First-principles data

At the r2SCAN+D3(BJ) level, In3AsS2Se4 in Cm (using the Sb3AsS2Se4 cell parameters) shows a calculated Eg of 0.68 eV. According to r²SCAN, MgCu4Tl in F-43m has a ΔEf of 0.01 eV atom⁻¹.